YSeO in Cmce (on the lattice of YSO) was studied in DFT (LDA) (remark: doubtful: the gap is so narrow that the bands may be crossed or inverted), where its calculated band gap equals 0.09 eV.

Within DFT-PBEsol, ordered VW0.5Mo0.5 in Fm-3m (under 6 GPa pressure) is found to have a cell volume per atom of 13.8 Å³/atom.

Al4BAs5 in R3m was studied in DFT-PBEsol, where its electron effective mass equals 0.10 mₑ.

CaMg2H6 in P4/mmm (+2.4% biaxial strain parallel to (110)) was studied in DFT (LDA), where its elastic strain energy equals 4.189 meV atom⁻¹ and its average in-plane stress (tensile positive) equals 2.569 GPa.

Sn2As2STe4 in P-3m1 was studied in LAK (remark: doubtful: it includes the strain energy of another functional's geometry), where its ΔHf equals 0.00 eV/atom.

Within BEEF-vdW, ScGe in Cmcm is found to have a calculated band gap of 0.00 eV.

Within hybrid DFT (HSE06), MgIn5O8 in F-43m is found to have a ΔHf of -1.67 eV/atom.

InGa5Bi6 in P3m1 (-3% (0001) biaxial strain, out-of-plane dimension fixed) was studied in DFT-PBEsol (remark: without LO-TO splitting), where its highest phonon wavenumber at q = 0 (without LO–TO splitting) equals 191 cm^-1.